First-principles data

Within LDA, Rh3 Sb1 (Pm-3m) (+1.2% biaxial strain parallel to (001)) is found to have a N(E) within ~0.2 eV of E_F of 0.618 states/eV per atom, a mean Fermi speed of 3.206 10⁵ m/s, a ΔE vs. the undeformed cell of 4.439 meV per atom and an average in-plane stress (σ_xx + σ_yy)/2 (tensile > 0) of 3.852 GPa.
Within PBEsol, Au1 Li2 Zr1 (Pmm2) is found to have a polycrystalline Poisson's ratio ν (Hill average) of 0.292, a longitudinal sound speed in the polycrystalline material of 3.099 km s⁻¹, an isotropic aggregate V_S of 1.679 km s⁻¹ and an elastic-constant Debye temperature T_D of 213.8 K.
NiAs-type AlAs was studied in GFN1-xTB (tight binding) (remark: doubtful: it relaxed to a cell whose proportions differ from the given one's by over 8%), where its energy difference ΔE with respect to the zincblende phase equals -41.02 meV per atom.
Within MS1, Hg5 S5 Te1 Zn1 (Cm) (remark: doubtful: it includes the strain energy of another functional's geometry) is found to have a ΔE_f of -0.17 eV per atom.
Within r2SCAN, Bi1 Ca4 I1 Te2 (I4/mmm) is found to have a ΔE_f of -1.67 eV per atom.
Within rVV10, Nb3 Se10 V1 (Pm) is found to have a volume per atom of 26.5 A^3/atom.
Within PBEsol, CsLiZnF6 (P312) is found to have an elastic modulus C33 of 29.87 GPa, an elastic modulus C44 of 9.38 GPa, a polycrystalline Poisson's ratio ν (Hill average) of 0.343, a longitudinal sound speed in the polycrystalline material of 3.072 km s⁻¹, an isotropic aggregate V_S of 1.504 km s⁻¹ and an elastic-constant Debye temperature T_D of 198.6 K.
Cs1 Se4 Tl1 Y2 (P-6m2) was studied in PBEsol, where its orientationally averaged effective hole mass (harmonic average) equals 0.554 mₑ, its VRH shear modulus G equals 23.36 GPa, its Young's modulus E in the Hill approximation equals 58.99 GPa, its elastic modulus C11 equals 69.14 GPa and its elastic modulus C12 equals 25.36 GPa.